DFT results

Ba$_{2}$AuCu$_{3}$As$_{4}$ [#115] was studied in LDA+SOC, where its DOS within ~0.4 eV of E$_{F}$ equals 0.381 states/eV per atom.

Pb substituting for Sb in Ti5CuSb3 [P63/mcm] (1 in 12) was studied in v2-sregTM, where its DOS within ~0.4 eV of E$_{F}$ equals 0.752 states/eV per atom.

Within GGA-PBEsol, Co substituting for Ni in TaNiAgAl [F-43m] (1 in 8) is found to have a DOS within ~0.4 eV of E$_{F}$ of 0.516 states/eV per atom.

the (100) Fe$_{2}$Ni$_{5}$ surface [#15] (10.9 Å film) was studied in HSE12s (remark: doubtful: it includes the strain energy of another functional's geometry), where its surface energy equals 1.64 J m⁻².

A neutral $\mathrm{V_{In}}$ center (site 2 of 7) in In$_{7}$P$_{5}$Sb$_{2}$ [#160] (42-atom cell) was studied in GGA-PBEsol (remark: doubtful: it relaxed to a cell whose proportions differ from the given one's by over 8%), where its total spin moment m$_{s}$ of the cell equals 0.333 μ_B and its maximum site-projected spin moment equals 0.069 μ_B.

A $\mathrm{As_{O}}$ center (1-fold site) in α-vanadia (1 in 20) was studied in r²SCAN, where its total spin moment m$_{s}$ of the cell equals 5 μ_B.

the (110) CoAg$_{3}$Zn$_{4}$ surface [#123] (8.0 Å film) was studied in GGA-PBEsol, where its work function φ equals 4.55 eV.

Within HSE06, Mn$_{3}$TeO$_{8}$ [#12] (remark: not the ground state) is found to have a DOS within ~0.4 eV of E$_{F}$ of 0.003 states/eV per atom and a maximum site-projected spin moment of 3.478 μ_B.